DFT results

## dissociative attachment of a free electron to SnF4 (gas phase, products SnF3⁻ and F)
PBE0-D3(BJ)//ωB97X-D3(BJ) results
remark: not checked against measurements
thermochemical threshold energy at 0 K: 0.34 eV

## a-InGaZnO (In:Ga:Zn = 2:1:2), O atom (neighbours Zn at 1.98 Å (which has 4 O), Zn at 2.07 Å (4 O), In at 2.16 Å (6 O), In at 2.18 Å (6 O); 2.74 Å from the defect) at an O vacancy holding one H (charge +1; as H on metal; the missing O was bonded to 2 Ga and 1 Zn; nearest metals Ga at 1.8 Å, Zn at 2.1 Å, Ga at 2.3 Å, Zn at 2.9 Å and In at 3.2 Å)
r2SCAN meta-GGA results
remark: such values missed their lab check; a learned potential made the glass
quadrupole coupling C_Q of ¹⁷O: 2.79 MHz
field-gradient asymmetry η: 0.39

## gaseous Ni(nacnac)2, nacnac: N,N'-dimethyl-2,4-pentanediiminato
PBE0-D3(BJ) results
dipole moment: 0.03 D
HOMO energy: -5.01 eV
calculated HOMO-LUMO gap: 4.55 eV
zero-point energy: 1017.4 kJ/mol
standard entropy at 298 K: 671 J/(mol K)
harmonic wavenumber of the strongest infrared band: 1539 cm-1

## Mo(110)-(2×1)-O (θ = 1/2, 3-fold hollow sites), surface Mo atom (bonded to 2 O and 10 Mo, and to O of the adsorbate; 1.1 Å below the adsorbate-free surface's top heavy atom) beside intact adsorbed tricarbonyl(2,3-dimethylbutadiene)ruthenium, 0.89 nm⁻² coverage
r²SCAN ΔSCF on r²SCAN+rVV10 geometries results
remark: its lab check passed, but had no case like this; at best metastable, as a reacted form is lower
core-level Mo 3d5/2 binding energy (from the Fermi level, calibrated to one measured line): 228.33 eV
core-level Mo 3d5/2 binding-energy shift (relative to the substrate's own line): 0.43 eV
initial-state part of the Mo 3d5/2 shift (relative to the substrate's own line): 0.54 eV
final-state (screening) part of the Mo 3d5/2 shift (relative to the substrate's own line): -0.11 eV

## SiMe4 adsorbed on Si(100)-(2×1), with one H on each dimer atom, coverage 0.85 per nm², intact
r²SCAN+rVV10 results
remark: not checked against measurements
adsorption energy (negative if bound): -0.28 eV

## Pb grown pseudomorphically on Mo(100)
rev-vdW-DF2 results
remark: the same calculation in r2SCAN+rVV10 missed its lab check on wetting; the program warned about an electronic state
binding energy per atom of the first monolayer against free atoms (positive if bound): 4.24 eV

## pristine TiN(100), full inhibitor layer of butanal (bound by butanal → C4H7O* + ½ H2), supercell area 1.78 nm², surface density 5.6 molecules per nm²
rev-vdW-DF2//r²SCAN+rVV10 results
remark: r2SCAN+rVV10 missed its lab check on layers' densities and losses
mean reaction energy per molecule: -1.13 eV
reaction energy of putting back the most weakly held molecule: -0.76 eV

## isolated system of one neutral germanium atom and one neutral bromine atom, lowest state found, V(r)/(Z_1Z_2e²/4πε_0r)
scalar-relativistic r²SCAN results
remark: not checked against measurements
screening function (2 Å apart): -0.000345

## RhSi [Pnma, orthorhombic], unsupported (001) film with a thickness of 0.32 nm, made, 4-atomic-layer slab, Si-terminated on both sides, unrelaxed spacing of 0.93 Å to the subsurface Rh layer
r2SCAN meta-GGA results
remark: the relaxation wasn't fully converged; magnetic here, unlike the bulk, perhaps spuriously; functionals differ widely on its moments
density of states at the Fermi level: 0.583 states/(eV atom)

## Ir(111) (clean surface), C atom (bonded to H, 2 C and Ru; one of 6 alike) of intact adsorbed RuCp2, 0.98 nm⁻² coverage
r²SCAN+rVV10 results
remark: partly dissociated, with a bond stretched by over 18%; at best metastable, as a reacted form is lower
bond length C-H: 1.08 Å
shortest bond length C-C: 1.42 Å
longest bond length C-C: 1.43 Å
bond length C-Ru: 2.16 Å
height above the adsorbate-free surface's top heavy atom: 3.9 Å

## gaseous VO(OMe)⁻, anion of: methoxooxovanadium
ωB97M-V//ωB97X-D3(BJ) results
ground-state spin multiplicity: 4

## anatase TiO2 supercell of 8 formula units with 4 In and 4 Sb substituting for Ti, lowest-energy configuration found, relaxed to zero stress, space group I-4m2, parent anatase axes with a ≤ b
DFT (PBEsol) results
remark: not checked against measurements
lattice constant a: 3.972 Å
lattice constant b: 3.972 Å
lattice constant c: 10.585 Å
volume per formula unit: 41.76 Å³

## densified amorphous SiO2, one H2O molecule, at one cell's lowest site, centred 2.16 Å from the nearest atom of the undisturbed glass, closest contact H to O 1.71 Å
r²SCAN+rVV10 results
remark: not checked against measurements; the glass is a bond-switching model
solution energy (from the free gas, negative if bound): -0.60 eV
zero-point correction to the solution energy: 0.16 eV

## Si44N62H26 supercell representing amorphous SiN:H with 20 at% H, one Kr atom
rev-vdW-DF2 on r²SCAN+rVV10 geometries results
remark: not checked against measurements; the glass is a bond-switching model
barrier to permeation (highest point of the easiest path through the glass, relative to the free gas, median over 5 cells): 4.06 eV
barrier to diffusion (highest point of the easiest path through the glass, relative to the lowest site, median over 5 cells): 3.23 eV

## GaMe3 adsorbed on chlorinated monoclinic HfO2(-111), with 2.3 terminal Cl and 6.9 bridging Cl per nm², coverage 0.76 per nm², intact
ωB97M-V//r²SCAN+rVV10 results
remark: not checked against measurements
adsorption energy (negative if bound): -0.56 eV

## ZrO2 (Pca2₁) doped with Si at 6.25% of the cation sublattice, (001) film, equibiaxial strain -3%, one SQS realization (Zr30Si2O64), lowest unconstrained path found for polarization switching in 32 f.u.
r2SCAN meta-GGA results
remark: not checked against measurements; the path passes a structure below both polar states
switching barrier: 14.2 meV per formula unit

## As2Se3 [C2/m, monoclinic], point defect Sn_Se, 4i site, CN = 3 (As), mean d = 2.64 Å
DD-RSH-CAM results
remark: a charge may not be stable; this method missed its lab check
transition level above valence band (0/-2): 0.65 eV
transition level below conduction band (0/-2): 0.29 eV

## gaseous AsHBr, name: bromohydridoarsenic
ωB97X-D3(BJ) results
zero-point energy: 0.206 eV

## reaction RhCp(CO)2(g) + 5/2 N2O(g) → Rh(s) + 3/4 CpH(g) + CO2(g) + 9/4 CO(g) + 5/2 N2(g) + 1/4 H2O(g)
ωB97M-V with measured sublimation enthalpies results
remark: this method missed its lab check
reaction enthalpy at 298 K: -7.27 eV

## bare Ru(0001) slab, reaction Ta(NMe2)5 → Ta(NMe2)4* + NMe2* (Ta(NMe2)5 = pentakis(dimethylamido)tantalum), 1.01 nm² slab cell, gas phase at 10 Pa
transition-state theory on rev-vdW-DF2//r²SCAN+rVV10 results
remark: this method missed its lab check on sticking probabilities; crowded by its periodic images
log10 of the net rate per site in s⁻¹, ignoring competing reactions (150 °C): 4.1
log10 of the net rate per site in s⁻¹, ignoring competing reactions (250 °C): 4.1
log10 of the net rate per site in s⁻¹, ignoring competing reactions (350 °C): 2.6
log10 of the net rate per site in s⁻¹, ignoring competing reactions (450 °C): -0.3

## wurtzite-phase Al0.75Sc0.25N(0001) layer between two chromium (111) contacts held at the same potential, 8 cation planes thick, ordered alloy with zigzag chains of the rarer cation, bcc Cr strained to fit the film, abrupt single-domain model, planes counted from the interface that the polarization points away from
r²SCAN+rVV10 results
remark: not checked against measurements; the electrode is strained by up to 7.1%; an electrode reconstructed
out-of-plane polar cation-anion offset in cation plane 7: 0.57 Å
out-of-plane polar cation-anion offset in cation plane 8: 0.60 Å

## isolated system of one neutral tantalum atom and one neutral gold atom, lowest-energy state found, zero impact parameter, as a function of c.m. collision energy
scalar-relativistic PBE0 results
remark: not checked against measurements; lacks spin-orbit coupling, which matters here
distance of closest approach (at 1 eV): 1.968 Å
distance of closest approach (at 3 eV): 1.881 Å
distance of closest approach (at 10 eV): 1.707 Å
distance of closest approach (at 30 eV): 1.492 Å
distance of closest approach (at 100 eV): 1.235 Å
distance of closest approach (at 300 eV): 1.003 Å

## atomic Br/Co(0001), clean surface, adsorbate density 1.19 nm^-2
r²SCAN+rVV10 results
net Bader charge on the adsorbate: -0.46 e
work function change on adsorption: -0.12 eV
magnitude of the adsorbate's Hirshfeld spin moment: 0.09 μB

## a free-standing (112) film of 8 cation layers cut from tetragonal (P42/nmc) Hf0.5Zr0.5O2, indexed on a 3.6 × 3.6 × 5.2 Å cell, Hf and Zr in alternate planes, with 3 H2O taken up on each face per 37 Å² cell
r²SCAN+rVV10 results
remark: not checked against measurements; it may have no barrier to the lower form; only metastable
mean cation Bader charge in cation layer 1 (counted from the surface, mean of both faces): 2.68 e
mean cation Bader charge in cation layer 2 (counted from the surface, mean of both faces): 2.68 e
mean cation Bader charge in cation layer 3 (counted from the surface, mean of both faces): 2.68 e
mean cation Bader charge in cation layer 4 (counted from the surface, mean of both faces): 2.68 e

## ZnO, point defect Cu_i
DD-RSH-CAM results
remark: a lower state may be missing; this method missed its lab check
highest stable charge: 2 e
lowest stable charge: 0.00 e

## bare Au(111), ordered monolayer of the phosphonic acid C12H27O3P (R-PO(OH)2 → RPO3H* + ½ H2, R = dodecyl)
rev-vdW-DF2 results
remark: not checked against measurements; without the herringbone reconstruction; a small difference, which magnifies errors
reaction energy per added molecule (on going from 3.43 to 3.92 per nm², negative if favourable): -1.2 eV
reaction energy per added molecule (on going from 3.92 to 4.58 per nm², negative if favourable): -1.7 eV

## isolated system of one neutral oxygen atom and one neutral cobalt atom, lowest-lying state found, measured from the free-atom dissociation limit
scalar-relativistic r²SCAN results
remark: not checked against measurements
interaction energy (0.125 Å apart): 10450.5 eV
interaction energy (0.15 Å apart): 7559.8 eV
interaction energy (0.2 Å apart): 4286.3 eV
interaction energy (0.25 Å apart): 2648.3 eV
interaction energy (0.3 Å apart): 1757.2 eV
interaction energy (0.35 Å apart): 1225.1 eV

## *SiHN(CH3)2 decomposition to *N(CH3)2 + *SiH over the Si-terminated (021) facet of ZrSi2 (lattice constants c < a < b)
r²SCAN+rVV10//rev-vdW-DF2 results
remark: not checked against measurements
reaction energy (each species adsorbed separately): -0.89 eV

## gaseous HfH(NMe2)3, name: tris(dimethylamido)hydridohafnium
binary-encounter-Bethe (BEB) theory on Hartree-Fock orbitals with an ωB97M-V threshold results
remark: not checked against measurements; Hartree-Fock's electronic state may differ from DFT's
peak total electron-impact ionization cross section: 27.6 Å²
electron energy at the peak of the ionization cross section: 75 eV

## gaseous Al(CH3CH(CH2)CH3)2(CH2CHCH2), 10 Pa in N2 carrier gas at 100 Pa
unimolecular rate theory on ωB97M(2)//PBE0-D3(BJ) results
remark: the same calculation in ωB97M-V missed its lab check on main-group rates
log10 of an upper bound on the total one-step unimolecular decomposition rate in s⁻¹ (100 °C): -2.9
log10 of an upper bound on the total one-step unimolecular decomposition rate in s⁻¹ (200 °C): 0.5
log10 of an upper bound on the total one-step unimolecular decomposition rate in s⁻¹ (300 °C): 2.8
log10 of an upper bound on the total one-step unimolecular decomposition rate in s⁻¹ (400 °C): 4.3
temperature at which an upper bound on the total one-step unimolecular decomposition rate reaches 0.01 s⁻¹: 125 °C

## ZnInGaO4 [R3m, rhombohedral], point defect Cr_In, ordered supercell, q = 0, 3 unpaired spins
HSE06 hybrid DFT results
on-site force constant of Cr (softest direction): 16.3 eV/Å²
on-site force constant of Cr (intermediate direction): 20.1 eV/Å²
on-site force constant of Cr (stiffest direction): 20.1 eV/Å²

## the aqueous conversion of [MoCl3(OH)(H2O)2] (octahedral, triplet) to [MoCl3(OH)(H2O)2] (octahedral, singlet)
LC-ωPBE-D3(BJ)/SMD//B3LYP-D4 with no outer waters results
remark: not checked against measurements
standard Gibbs energy change at 25 °C: 84.9 kJ/mol